Simulation summary

monoclinic ordered Pt2Ge0.2Si0.8(100) (space group C2/m, #12), d_slab = 10.2 Å / r2SCAN+SOC / density of states within about 0.2 eV of the Fermi level 0.348 states/eV per atom
cubic NbWMo2(110) (space group F-43m, #216), d_slab = 9.0 Å / MS-PBEl (remark: doubtful) / density of states within about 0.2 eV of the Fermi level 0.711 states/eV per atom